Calculations on tetragonal CuNi$_{3}$Mg$_{4}$ (P4/mmm) with r²SCAN yield a resistivity times mean free path along worst axis of 12.8 ×10⁻¹⁶ Ω m² and a spin polarisation of current of 48 %.

Calculations on tetragonal Mn$_{5}$W$_{2}$VB$_{2}$ (P4/mbm) with r²SCAN yield a resistivity times mean free path along worst axis of 32.2 ×10⁻¹⁶ Ω m² and a spin polarisation of current of -5 %.

With r²SCAN, we obtain for orthorhombic Cu$_{3}$IrLa$_{2}$ (Fmmm) a resistivity times mean free path along worst axis of 24.6 ×10⁻¹⁶ Ω m².

With r²SCAN, we obtain for monoclinic Au$_{4}$BaGe$_{2}$ (C2/m) a resistivity times mean free path along worst axis of 45.0 ×10⁻¹⁶ Ω m².

With r²SCAN, we obtain for Hf3Co2Rh (Cmmm) a resistivity times mean free path along worst axis of 20.6 ×10⁻¹⁶ Ω m² and a spin polarisation of current of 33 %.

Calculations on ThAs2 (P4/nmm) with r²SCAN yield a resistivity times mean free path along worst axis of 34.0 ×10⁻¹⁶ Ω m².

With r²SCAN, we obtain for hexagonal GaAuCuMg$_{3}$Y$_{3}$ (P$\bar{6}$) a resistivity times mean free path along worst axis of 62.8 ×10⁻¹⁶ Ω m².

Calculations on YbNb(BO3)2 (R-3) with r²SCAN yield a resistivity times mean free path along worst axis of 84.6 ×10⁻¹⁶ Ω m² and a spin polarisation of current of 100 %.

Calculations on tetragonal InPt$_{2}$Ca$_{5}$ (I4/mcm) with r²SCAN yield a resistivity times mean free path along worst axis of 61.9 ×10⁻¹⁶ Ω m².

Calculations on tetragonal CrTi$_{4}$Si$_{3}$ (I4/mcm) with r²SCAN yield a resistivity times mean free path along worst axis of 34.5 ×10⁻¹⁶ Ω m².

With r²SCAN, we obtain for Cu3Au3Al2 (Pmmm) a resistivity times mean free path along worst axis of 9.61 ×10⁻¹⁶ Ω m².

Calculations on monoclinic Zr$_{2}$Sc$_{3}$MgN$_{6}$ (C2/m) with r²SCAN yield a resistivity times mean free path along worst axis of 35.0 ×10⁻¹⁶ Ω m².